DFT results

revM11 run on magnesium cadmium mercury selenide MgCd2Hg2Se5 (space group I-4m2), (001)-plane biaxial strain: -0.8% (remark: doubtful: the k-mesh, or the interpolation on it, may be too coarse) finished: theoretical E_g = 6.30 eV
PBEsol run on GeSi5 (space group P-3m1), +2% uniaxial strain along [0001], other dimensions held finished: theoretical E_g = 0.20 eV
WC run on barium palladium oxide BaPdO3 (space group P63/mmc) finished: theoretical E_g = 1.50 eV
r2SCAN run on Ca2Co2SiN (space group Immm), -1.5% (010) biaxial strain, out-of-plane dimension fixed finished: theoretical E_g = 0.00 eV